- hydroxylated m-ZrO$_2$($\bar{1}$11) slab with 4.5 bridge-bonded OH per nm² of surface, surface Zr atom (bonded to 6 O, and to Cl of the adsorbate; 1.6 Å below the adsorbate-free surface's top heavy atom) beside the adsorbed product of the step O-H* + TaCl5 → O-TaCl4* + HCl, coverage 0.75 per nm²: r2SCAN ΔSCF on r2SCAN+rVV10 geometries (remark: its lab check passed, but had no case like this; the product may have lower forms; less sure for a transition metal in a compound) Zr 3d5/2 CLS relative to the substrate component -0.20 eV, Zr 3d5/2 CLS in the initial-state approximation, relative to the substrate peak -0.27 eV, final-state term of ΔE$_B$(Zr 3d5/2) relative to the substrate peak 0.07 eV